Within r2SCAN, ScAsS (#156) is found to have a ρ of 4.00 g/cm³, a signed distance to the hull of all other phases (positive above) of 94 meV/atom, a cohesive energy of 4.76 eV atom⁻¹ and a density of states at the Fermi level of 0.27 per eV per atom.